Simulation summary

crystal & case & functional & remark & Ge dopant segregation energy referenced to the mid-film position, negative for favorable segregation [eV per Ge] \\
\hline
a free-standing (101) film of 6 cation layers cut from tetragonal (P42/nmc) ZrO2 & indexed on a 3.6 × 3.6 × 5.2 Å cell, with 2 H2O taken up on each face, doped with 1 Ge for Zr per 45 Å² cell, dopants in the outermost cation layer & r2SCAN+rVV10 & this method missed its lab check & -0.481 \\